Simulation summary

Within r²SCAN, CsKTl2Se4 (I422) is found to have a conduction-band effective mass of 0.38 m0. Within HISS, Zn substituting for Al (Zn_Al) in YPt2Al3 (No. 164) (1 in 27) is found to have a density of electronic states g(E) within roughly 0.4 eV on either side of the Fermi level of 0.288 states/eV per atom. The (110) surface of TiPt2Cu (P4/mmm) (9.1 Å film) was studied in HSE06 (remark: doubtful: it includes the strain energy of another functional's geometry), where its γ_surf equals 1.5 J m-2. Within PBEsol, a neutral Nb vacancy (site 2 of 5) in Nb14MoRh (P4/mmm) (32-atom cell) is found to have a density of electronic states g(E) within roughly 0.4 eV on either side of the Fermi level of 0.969 states/eV per atom. Mg substituting for Be (Mg_Be) in K2SrBe2F8 (No. 166) (1 in 8) was studied in r2SCAN-L (remark: doubtful: it includes the strain energy of another functional's geometry), where its substitution energy equals 0.4 eV. a Ga2STe2(100) slab (No. 44) (12.3 Å film) was studied in SG4 (remark: doubtful: it includes the strain energy of another functional's geometry), where its γ_surf equals 0.3 J m-2. Within r²SCAN, a neutral Si monovacancy (V_Si) in LaCo2SiP (No. 107) (25-atom cell) is found to have a density of electronic states g(E) within roughly 0.4 eV on either side of the Fermi level of 0.637 states/eV per atom, a near-EF spin polarization of 5.29 %, a total magnetic moment per cell of 6.769 Bohr magnetons and a maximum site-projected spin moment of 0.767 Bohr magnetons. Within PBEsol, the (001) surface of Fe3Co2Ni7 (C2) (18.1 Å film) is found to have a γ_surf of 2.5 J m-2. A neutral W-on-Ta antisite (site 1 of 2) in TaWMoP3 (Pmm2) (48-atom cell, from the pure elements) was studied in PBEsol, where its defect formation enthalpy ΔHf equals 1.1 eV. Within r2SCAN-L, P substituting for Te (site 1 of 2) in NbMo3Se6Te2 (P3m1) (1 in 8) (remark: doubtful: it includes the strain energy of another functional's geometry) is found to have a substitution energy of 0.4 eV. a MgCdS2(100) slab (No. 115) (14.2 Å film) was studied in HSE06, where its electron affinity (EA) equals 3.6 eV. BaIrGaO6 (No. 149) was studied in r²SCAN, where its density of electronic states g(E) within roughly 0.4 eV on either side of the Fermi level equals 0.570 states/eV per atom. Within r²SCAN, CoAl2Si2 (No. 12) is found to have a separation of the closest pair of atoms of 2.274 Å. a LaPSe(110) slab (No. 62) (10.3 Å film) was studied in HSE06, where its calculated bandgap equals 1.1 eV. Within HSE06, the (11-20) surface of Ga2Al3P5 (R3m) (7.7 Å film) is found to have an electron affinity (EA) of 4.1 eV. A neutral P vacancy (site 4 of 6) in Ga4P3As (Pm) (32-atom cell, from the pure elements) was studied in r2SCAN+rVV10 (remark: doubtful: it includes the strain energy of another functional's geometry), where its defect formation enthalpy ΔHf equals 3.7 eV. Within r²SCAN, C substituting for Se (C_Se) in Zr3Se2 (No. 139) (10% C) is found to have a unit-cell parameter a of 3.603 Å, a lattice parameter c of 16.66 Å, a ⟨dNN⟩ (dopant site, 5-fold coordination) of 2.316 Å and a change in average atomic volume of -3.323 %. Within HSE06, a HfTiCu(110) slab (No. 107) (8.6 Å film) is found to have a work function φ of 4.1 eV. A neutral native O interstitial (O_i) in MgSn2O3 (No. 59) (24-atom cell) was studied in rVV10, where its calculated largest energy gap near the Fermi level equals 1.417 eV and its calculated energy gap between occupied and unoccupied states equals 1.417 eV. Within PBEsol, a (0001) film of AuCu2Sn4 (about 9 Å thick (on the ordered crystal's own axes), with Pb for the outermost Sn) is found to have a work function φ of 3.9 eV. Within mBEEF, RbCrSe2 (No. 160) is found to have a total magnetic moment per atom of 0.8 μ_B/atom. Within PBEsol, Ga8P7As (No. 156) is found to have a calculated largest energy gap near the Fermi level of 0.971 eV and a calculated energy gap between occupied and unoccupied states of 0.971 eV. Within r²SCAN, In substituting for Sr (In_Sr) in tetragonal SrTiO3 (No. 140) (1 in 8) (remark: doubtful: the cell's symmetry or starting geometry may have kept it from a lower structure) is found to have a substitution energy of 6.2 eV. wolframite-type GaTaO4 (No. 13) was studied in r2SCAN+D3(BJ), where its average ε∞ equals 4.618 and its orientationally averaged refractive index in the long-wavelength limit equals 2.149.